{"compound": "MgZn2-type Ag2K", "system": "(10-10) slab, 9.9-Å-thick slab", "method": "DFT-LDA", "near-Fermi-level density of states (DOS, window half-width ≈ 0.2 eV) [states/eV per atom]": 0.312}